Calculated properties

At the r2SCAN meta-GGA level, CaLa₂Se₄ [Fd3̄m, #227] shows a crystal density of 4.359 g cm⁻³, an avg. NN distance rNN of 2.911 Å, a length of lattice vector a of 12.45 Å and a Ca-site bond length averaged over the 4 nearest neighbours of 2.868 Å.